DFT results

crystal, space group, theory, remark, result
BaPbIn2N2, Imma, DFT-PBEsol, without LO-TO splitting, maximum zone-center phonon frequency (no LO-TO splitting) 558 cm-1
RbInF2Cl2, P4/mmm, RS-DDH, -, threshold energy for strong absorption (10 per micrometer) 7.693 eV; spectral reflectance at 589 nm 4.135 %; refractive index n (λ = 589 nm) 1.510; optical constant k at λ = 589 nm 0.000; refractive index n (λ = 193 nm) 1.653; optical constant k at λ = 193 nm 0.000
RuNiGaAl, Pmmm, hybrid DFT (HSE06), -, S-wave velocity of the polycrystalline material 3.678 km/s; elastic Debye temperature θ_D 523.8 K
K2SrZn2S4, C2/m, MACE-MPA-0 (machine-learned potential), -, minimum optical phonon frequency ω_min at the Γ point (imaginary modes negative) 52.17 cm-1